Sn2CuIn2 in C2/m by PET-OMat-S (machine-learned potential) => lowest ω_opt(Γ) (< 0 if imaginary) 16.27 cm-1
Mg5Ni6Al in Immm by MACE-MPA-0 (machine-learned potential) => lowest ω_opt(Γ) (< 0 if imaginary) 81.20 cm-1
orthorhombic RhSbS in Pmn2_1, orthorhombic by PBEsol => lowest ω_opt(Γ) (< 0 if imaginary) 102.9 cm-1
rhombohedral GaAl6P7 in R3m, rhombohedral by MACE-MPA-0 (machine-learned potential) => lowest ω_opt(Γ) (< 0 if imaginary) 50.69 cm-1